DFT results

wurtzite AlN with Hf on 6.25% of the cation sites and compensating vacancies on 2.08% of the cation sites ((0001) film at -1% biaxial strain, one quasi-random Al44Hf3N48 cell, uniform polarization reversal through the layered hexagonal structure) was studied in r²SCAN (remark: not checked against measurements), where its switching barrier equals 427.7 meV per formula unit, its energy of the reversed state relative to the start, with the dopants left in place equals 2.9 meV per formula unit and its spontaneous polarization (half the charge switched along c) equals 133.0 μC/cm².
wurtzite AlN with 33.3% Y on the cation sublattice ((0001) film at +2% biaxial strain, one quasi-random Al32Y16N48 cell, uniform polarization reversal through the layered hexagonal structure) was studied in HSE06 on r²SCAN+rVV10 geometries (remark: not checked against measurements), where its switching barrier equals 228.8 meV per formula unit.
Within LDA, polar orthorhombic (Pca21) Hf0.5Zr0.5O2 with Ca on 6.25% of the cation sites and compensating vacancies on 3.12% of the O sites ((111) film at 0% biaxial strain, one quasi-random Hf15Zr15Ca2O62 cell, uniform polarization reversal with oxygen crossing the cation planes, through Pbcm) (remark: not checked against measurements) is found to have a switching barrier of 145.5 meV per formula unit, an energy of the reversed state relative to the start, with the dopants left in place of 1.0 meV per formula unit and a spontaneous polarization (half the charge switched along c) of 64.3 μC/cm².
(Mg, Zr)-codoped w-AlN with Mg on 8.33% and Zr on 8.33% of cation sites ((0001) film at +2% biaxial strain, one quasi-random Al40Mg4Zr4N48 cell, lowest unconstrained path found for polarization reversal in 48 formula units) was studied in r²SCAN (remark: not checked against measurements), where its switching barrier equals 68.9 meV per formula unit.
Within r²SCAN, (Mg, Ti)-codoped w-AlN with Mg on 16.7% and Ti on 16.7% of cation sites ((0001) film at -3% biaxial strain, one quasi-random Al32Mg8Ti8N48 cell, lowest unconstrained path found for polarization reversal in 48 formula units) (remark: not checked against measurements) is found to have a switching barrier of 80.3 meV per formula unit.
wurtzite ZnS with Ca on 16.7% of the cation sites (stress-free, one quasi-random Zn40Ca8S48 cell, uniform polarization reversal through the layered hexagonal structure) was studied in LDA (remark: not checked against measurements), where its switching barrier equals 239.0 meV per formula unit, its energy of the reversed state relative to the start, with the dopants left in place equals 0.8 meV per formula unit and its spontaneous polarization (half the charge switched along c) equals 58.3 μC/cm².
Ba- and Ta-codoped o-ZrO2 (Pca2₁), Ba at 6.25% and Ta at 12.5% of the cation sublattice (stress-free, one quasi-random Zr26Ta4Ba2O64 cell, lowest unconstrained path found for polarization reversal in 32 formula units) was studied in r²SCAN+rVV10 (remark: not checked against measurements), where its switching barrier equals 8.2 meV per formula unit.
Al- and Mo-codoped o-HfO2 (Pca2₁), Al at 12.5% and Mo at 6.25% of the cation sublattice (stress-free, one quasi-random Hf26Al4Mo2O64 cell, uniform polarization reversal with the polar and spacer layers swapping roles) was studied in r²SCAN+rVV10 (remark: not checked against measurements), where its switching barrier equals 16.6 meV per formula unit, its energy of the reversed state relative to the start, with the dopants left in place equals -20.3 meV per formula unit and its spontaneous polarization (half the charge switched along c) equals 34.5 μC/cm².
Within LDA, wurtzite ZnO with 8.33% Be on the cation sublattice ((0001) film at +1% biaxial strain, one quasi-random Zn44Be4O48 cell, lowest unconstrained path found for polarization reversal in 48 formula units) (remark: not checked against measurements) is found to have a switching barrier of 60.4 meV per formula unit.
the polar Pca2₁ phase of HfO2 with 6.25 cat.% In and compensating vacancies on 1.56% of O sites ((001) film at +2% biaxial strain, one quasi-random Hf30In2O63 cell, uniform polarization reversal with the polar and spacer layers swapping roles) was studied in r²SCAN (remark: not checked against measurements), where its switching barrier equals 13.9 meV per formula unit, its energy of the reversed state relative to the start, with the dopants left in place equals 2.2 meV per formula unit and its spontaneous polarization (half the charge switched along c) equals 41.2 μC/cm².
the polar Pca2₁ phase of ZrO2 with 3.12 cat.% Be and compensating vacancies on 1.56% of O sites ((111) film at 0% biaxial strain, one quasi-random Zr31BeO63 cell, uniform polarization reversal with the polar and spacer layers swapping roles) was studied in LDA (remark: not checked against measurements), where its switching barrier equals 20.1 meV per formula unit, its energy of the reversed state relative to the start, with the dopants left in place equals -6.7 meV per formula unit and its spontaneous polarization (half the charge switched along c) equals 48.9 μC/cm².
Within r²SCAN, wurtzite Al0.67Sc0.33N with Y on 16.7% of the cation sites ((0001) film at 0% biaxial strain, one quasi-random Al24Sc16Y8N48 cell, lowest unconstrained path found for polarization reversal in 48 formula units) (remark: not checked against measurements) is found to have a switching barrier of 44.9 meV per formula unit.
Within PBEsol, the polar Pca2₁ phase of HfO2 with 6.25 cat.% Nd and compensating vacancies on 1.56% of O sites ((111) film at -2% biaxial strain, one quasi-random Hf30Nd2O63 cell, uniform polarization reversal through the tetragonal structure) (remark: not checked against measurements) is found to have a switching barrier of 60.7 meV per formula unit, an energy of the reversed state relative to the start, with the dopants left in place of 38.7 meV per formula unit and a spontaneous polarization (half the charge switched along c) of 50.1 μC/cm².
Within LDA, the polar Pca2₁ phase of Hf0.5Zr0.5O2 with 6.25 cat.% Mg and compensating vacancies on 3.12% of O sites ((001) film at -2% biaxial strain, one quasi-random Hf15Zr15Mg2O62 cell, uniform polarization reversal through the tetragonal structure) (remark: not checked against measurements) is found to have a switching barrier of 23.2 meV per formula unit, an energy of the reversed state relative to the start, with the dopants left in place of 11.7 meV per formula unit and a spontaneous polarization (half the charge switched along c) of 48.8 μC/cm².
Within LDA, wurtzite AlN with Ca on 8.33% of the cation sites and Zr on 8.33% of the cation sites ((0001) film at +2% biaxial strain, one quasi-random Al40Ca4Zr4N48 cell, uniform polarization reversal through the layered hexagonal structure) (remark: not checked against measurements) is found to have a switching barrier of 196.4 meV per formula unit, an energy of the reversed state relative to the start, with the dopants left in place of 9.9 meV per formula unit and a spontaneous polarization (half the charge switched along c) of 110.0 μC/cm².
(B, La)-codoped w-AlN with B on 12.5% and La on 12.5% of cation sites (stress-free, one quasi-random Al36B6La6N48 cell, lowest unconstrained path found for polarization reversal in 48 formula units) was studied in HSE06 on r²SCAN+rVV10 geometries (remark: not checked against measurements), where its switching barrier equals 25.4 meV per formula unit.
Within LDA, aluminum- and scandium-doped Pca2_1 Hf0.5Zr0.5O2 with the two dopants on 3.12% and 3.12% of the cation sites respectively and 1.56% of the O sites vacant for charge compensation (stress-free, one quasi-random Hf15Zr15AlScO63 cell, uniform polarization reversal through the tetragonal structure) (remark: not checked against measurements) is found to have a switching barrier of 41.3 meV per formula unit, an energy of the reversed state relative to the start, with the dopants left in place of 12.2 meV per formula unit and a spontaneous polarization (half the charge switched along c) of 51.0 μC/cm².
Within PBEsol, Mg- and W-codoped o-ZrO2 (Pca2₁), Mg at 6.25% and W at 6.25% of the cation sublattice (stress-free, one quasi-random Zr28Mg2W2O64 cell, uniform polarization reversal with the polar and spacer layers swapping roles) (remark: not checked against measurements; another path to the same state is lower) is found to have a switching barrier of 73.4 meV per formula unit.
Within LDA, the polar Pca2₁ phase of ZrO2 with 6.25 cat.% Er and compensating vacancies on 1.56% of O sites ((111) film at -2% biaxial strain, one quasi-random Zr30Er2O63 cell, uniform polarization reversal with oxygen crossing the cation planes, through Pbcm) (remark: not checked against measurements) is found to have a switching barrier of 121.4 meV per formula unit, an energy of the reversed state relative to the start, with the dopants left in place of 6.7 meV per formula unit and a spontaneous polarization (half the charge switched along c) of 66.7 μC/cm².
wurtzite GaN with Zn on 16.7% of the cation sites and Hf on 16.7% of the cation sites ((0001) film at +2% biaxial strain, one quasi-random Ga32Zn8Hf8N48 cell, uniform polarization reversal through the layered hexagonal structure) was studied in r²SCAN (remark: not checked against measurements), where its switching barrier equals 288.8 meV per formula unit, its energy of the reversed state relative to the start, with the dopants left in place equals -3.0 meV per formula unit and its spontaneous polarization (half the charge switched along c) equals 113.8 μC/cm².
(Mg, Si)-codoped w-AlN with Mg on 8.33% and Si on 8.33% of cation sites ((0001) film at -1% biaxial strain, one quasi-random Al40Mg4Si4N48 cell, lowest unconstrained path found for polarization reversal in 48 formula units) was studied in PBEsol (remark: not checked against measurements), where its switching barrier equals 84.9 meV per formula unit.
Within LDA, (Ca, Ti)-codoped w-AlN with Ca on 16.7% and Ti on 16.7% of cation sites ((0001) film at +1% biaxial strain, one quasi-random Al32Ca8Ti8N48 cell, lowest unconstrained path found for polarization reversal in 48 formula units) (remark: not checked against measurements) is found to have a switching barrier of 46.6 meV per formula unit.
Within r²SCAN, wurtzite AlN with O on 6.25% of the anion sites and compensating vacancies on 2.08% of the cation sites ((0001) film at -1% biaxial strain, Al47N45O3 cell, lowest unconstrained path found for polarization reversal in 48 formula units) (remark: not checked against measurements) is found to have a switching barrier of 84.2 meV per formula unit.
Within r²SCAN+rVV10, the polar Pca2₁ phase of HfO2 with 6.25 cat.% Y and compensating vacancies on 1.56% of O sites ((111) film at +1% biaxial strain, one quasi-random Hf30Y2O63 cell, uniform polarization reversal with the polar and spacer layers swapping roles) (remark: not checked against measurements; another path to the same state is lower) is found to have a switching barrier of 88.0 meV per formula unit.
the polar Pca2₁ phase of Hf0.5Zr0.5O2 with 6.25 cat.% Lu and compensating vacancies on 1.56% of O sites ((111) film at +2% biaxial strain, one quasi-random Hf15Zr15Lu2O63 cell, uniform polarization reversal through the tetragonal structure) was studied in r²SCAN+rVV10 (remark: not checked against measurements), where its switching barrier equals 31.7 meV per formula unit, its energy of the reversed state relative to the start, with the dopants left in place equals 7.0 meV per formula unit, its spontaneous polarization (half the charge switched along c) equals 44.0 μC/cm² and its spontaneous polarization (normal to the film) equals 25.0 μC/cm².
polar orthorhombic (Pca21) Hf0.5Zr0.5O2 with Ba on 3.12% of the cation sites and compensating vacancies on 1.56% of the O sites ((001) film at +2% biaxial strain, one quasi-random Zr16Hf15BaO63 cell, uniform polarization reversal with the polar and spacer layers swapping roles) was studied in PBEsol (remark: not checked against measurements), where its switching barrier equals 19.4 meV per formula unit, its energy of the reversed state relative to the start, with the dopants left in place equals 16.2 meV per formula unit and its spontaneous polarization (half the charge switched along c) equals 42.1 μC/cm².
Within PBEsol, polar orthorhombic (Pca21) HfO2 with Pr on 12.5% of the cation sites and compensating vacancies on 3.12% of the O sites (stress-free, one quasi-random Hf28Pr4O62 cell, lowest unconstrained path found for polarization reversal in 32 formula units) (remark: not checked against measurements; the polar phase is strongly distorted) is found to have a switching barrier of 63.3 meV per formula unit.
Within r²SCAN, polar o-ZrO2 with 6.25% of the cations replaced by Sn ((001) film at +2% biaxial strain, one quasi-random Zr30Sn2O64 cell, lowest unconstrained path found for polarization reversal in 32 formula units) (remark: not checked against measurements; the path passes a structure below both polar states; its saddle is one of uniform reversal) is found to have a switching barrier of 6.2 meV per formula unit.
w-AlN with 8.33% P on the anion sublattice (stress-free, Al48P4N44 cell, uniform polarization reversal through the layered hexagonal structure) was studied in HSE06 on r²SCAN+rVV10 geometries (remark: not checked against measurements), where its switching barrier equals 357.3 meV per formula unit.
(Zn, W)-codoped w-AlN with Zn on 12.5% and W on 4.17% of cation sites (stress-free, one quasi-random Al40Zn6W2N48 cell, uniform polarization reversal through the layered hexagonal structure) was studied in HSE06 on r²SCAN+rVV10 geometries (remark: not checked against measurements), where its switching barrier equals 188.0 meV per formula unit.
Within LDA, wurtzite GaN with Ca on 25% of the cation sites and Nb on 12.5% of the cation sites (stress-free, one quasi-random Ga30Ca12Nb6N48 cell, lowest unconstrained path found for polarization reversal in 48 formula units) (remark: not checked against measurements) is found to have a switching barrier of 52.8 meV per formula unit.
Within r²SCAN, Pca21-phase Hf0.5Zr0.5O2 with magnesium on 3.12% of its cation sites, 1.56% of its O sites vacant to compensate and a further 1.56% vacant without compensation (stress-free, one quasi-random Zr16Hf15MgO62 cell, uniform polarization reversal with the polar and spacer layers swapping roles) (remark: not checked against measurements) is found to have a switching barrier of 53.0 meV per formula unit, an energy of the reversed state relative to the start, with the dopants left in place of 21.4 meV per formula unit and a spontaneous polarization (half the charge switched along c) of 47.5 μC/cm².